Simulation summary

monoclinic HfO2 in P21/c, C on O's site next to La on Hf's site, charge -1, on the O site with 4 Hf at 2.14 to 2.25 Å
functional: r²SCAN
remark: such values missed their lab check
initial-state O 1s core-level binding-energy shift relative to the perfect crystal (single atom 2.4 Å from the defect center, lower value of the 2 inequivalent sites at that distance): -0.50 eV
initial-state O 1s core-level shift (CLS, binding-energy scale) from pristine bulk for one atom in the shell 2.4 Å from the defect center, higher in value of the shell's 2 site classes: -0.29 eV
initial-state shift in O 1s core-electron binding energy (ΔCEBE) from its perfect-crystal value, for a single atom 2.7 Å from the defect center: 1.15 eV
initial-state shift in O 1s core-electron binding energy (ΔCEBE) from its perfect-crystal value, for a single atom 2.9 Å from the defect center: -0.50 eV
initial-state shift in O 1s core-electron binding energy (ΔCEBE) from its perfect-crystal value, for a single atom 3.0 Å from the defect center: -0.48 eV
initial-state shift in O 1s core-electron binding energy (ΔCEBE) from its perfect-crystal value, for a single atom 3.1 Å from the defect center: -0.27 eV

monoclinic ZrO2, lanthanum–carbon complex (La_Zr–C_O), charge -1, on the O site with 4 Zr at 2.15 to 2.27 Å
functional: r²SCAN
remark: such values missed their lab check
initial-state O 1s core-level binding-energy shift relative to the perfect crystal (single atom 2.4 Å from the defect center, lower value of the 2 inequivalent sites at that distance): -0.45 eV
initial-state O 1s core-level shift (CLS, binding-energy scale) from pristine bulk for one atom in the shell 2.4 Å from the defect center, higher in value of the shell's 2 site classes: -0.25 eV
initial-state shift in O 1s core-electron binding energy (ΔCEBE) from its perfect-crystal value, for a single atom 2.7 Å from the defect center: 1.20 eV
initial-state shift in O 1s core-electron binding energy (ΔCEBE) from its perfect-crystal value, for a single atom 2.9 Å from the defect center: -0.42 eV
initial-state shift in O 1s core-electron binding energy (ΔCEBE) from its perfect-crystal value, for a single atom 3.0 Å from the defect center: -0.44 eV
initial-state shift in O 1s core-electron binding energy (ΔCEBE) from its perfect-crystal value, for a single atom 3.1 Å from the defect center: -0.25 eV